First-principles data

With PBEsol ΔSCF on r2SCAN+rVV10 geometries, we obtain for a surface Ga atom (bonded to 4 O, and to F of the adsorbate; 0.9 Å below the adsorbate-free surface's top heavy atom) beside reacted XeF2 (split into Xe (on Zn) and 2 × F (on Ga)) on bare non-crystalline InGaZnO$_{4}$ (surface concentration Γ = 0.86 nm⁻²) (remark: its lab check passed, but had no case like this; one small patch, and a learned potential made the glass; its calibration, in a metal, may not carry over; other products may be lower) a Ga 2p3/2 core-level binding energy (CLBE, from the surface's pre-adsorption vacuum level, aligned to one measured peak) of 1123.50 eV.
With PBEsol ΔSCF on r2SCAN+rVV10 geometries, we obtain for GaN(0001), with H on three in four of the top Ga atoms (remark: its lab check passed, but had no case like this; the slab has an unscreened polarization field; its calibration, in a metal, may not carry over) a vacuum-referenced Ga 2p3/2 XPS binding energy of the interior component at a depth of roughly 4 Å (calibrated to a single measured peak) of 1122.60 eV.